First-principles data

## Sr₃In₂P₄ (#58), O_P, site 4g at 0.24 0.57 0
r2SCAN+rVV10 with HSE06 band edges results
N_unpaired (q = +1): 0.00
N_unpaired (q = 0): 1
N_unpaired (q = -1): 0.00

## alpha-quartz silicon(IV) oxide, (C_O + Zr_Si) complex
PBE0 results
remark: the host may rearrange around C_O–Zr_Si(+1)
trap level E_t − E_v (1+/0): 3.62 eV

## Mg₂AsN₃ (#36), Si_As
r2SCAN with HSE06 band edges results
remark: further charges may be stable
acceptor ionization energy (0/1-): 1.20 eV
trap depth E_c − E_t (0/1-): 2.90 eV

## CaSe₂O₅ (calcium pyroselenite) (#61), Y_Ca, in the growth that favours it most
r2SCAN with HSE06 band edges results
E_form (E_F at midgap): 0.60 eV

## 1T-hafnium(IV) sulfide (#164), Cl_S, in the growth that favours it most
r2SCAN+rVV10 with HSE06 band edges results
remark: further charges may be stable
E_form (E_F at midgap): -0.40 eV

## LaAsO3 (P21/m), (001) surface, ending in O over As
DFT-r2SCAN results
E_surf: 0.58 J/m²

## tetragonal WSi2 (I4/mmm), dilute Cr solute
DFT-r2SCAN results
remark: it replaces W
solution energy E_sol at solute saturation: 0.27 eV
relaxation volume ΔV_rel: -4.3 Å³ per solute atom

## Dy₂ZnS₄ (#62), Zr_Dy, site 4a at 0 0 0
r2SCAN with HSE06 band edges results
remark: 4f levels left out
trap level E_t − E_v (1+/0): 2.40 eV
donor ionization energy (1+/0): 0.92 eV
acceptor ionization energy (0/1-): 3.13 eV
trap depth E_c − E_t (0/1-): 0.19 eV

## Zn₃BeS₄ (#121), S_Zn, site 4d at 0 0.5 0.25
r2SCAN with HSE06 band edges results
trap level E_t − E_v (1-/2-): 2.30 eV
trap depth E_c − E_t (1-/2-): 1.70 eV

## C₁₀H₁₆N₂O₇ (#1), V_H, site 1a at 0.67 0.71 0.48
r2SCAN+rVV10 with HSE06 band edges results
remark: further charges may be stable
trap level E_t − E_v (1+/1-): 1.44 eV
trap depth E_c − E_t (1+/1-): 2.70 eV

## BaAuSF (Cmme), F vacancy, in the growth that favours it most
r2SCAN with HSE06 band edges results
defect formation energy ΔH_D,q (q = +1, E_F = E_V): 0.66 eV

## Y₀.₃₅Sc₀.₆₅VO₄ (#88), random substitutional alloy
DFT-HSE06 results
theoretical VBM–CBM gap: 4.14 eV

## β′-As2Te3 (P21/m), As and Te on each other's sites, charge: 0
r2SCAN+rVV10 results
swap energy ΔE_swap for two nearby atoms: 0.56 eV

## SrLaAuSe₂S (#63), V_Se
r2SCAN+rVV10 with HSE06 band edges results
remark: further charges may be stable
zero-phonon line energy E_ZPL for capture of an electron by the defect with charge +2: 1.46 eV
lattice reorganization energy λ (e⁻ capture, initial q = +2): 0.84 eV
mean phonon energy E_ph for capture of an electron by the +2 charge state: 10 meV
lower-bound estimate of the Huang–Rhys parameter S for electron trapping in charge state +2: 83.0
classical electron capture barrier for charge state +2: 0.11 eV
emission peak energy for radiative electron capture in charge state +2: 0.62 eV

## monoclinic HfO2 (P21/c), Mg on Hf's site next to Sr on Hf's site
PBE0 results
remark: Mg_Hf–Sr_Hf(-4) may not be converged
E_b (Mg_Hf²⁻ + Sr_Hf²⁻ ⇌ (Mg_Hf-Sr_Hf)⁴⁻, positive means attraction): -0.63 eV

## Na₃SbO₃ (#217), V_O
DFT-HSE06 results
remark: further charges may be stable
trap level E_t − E_v (2+/1+): 0.54 eV
trap depth E_c − E_t (2+/1+): 3.54 eV
trap level E_t − E_v (1+/0): 1.85 eV
donor ionization energy (1+/0): 2.23 eV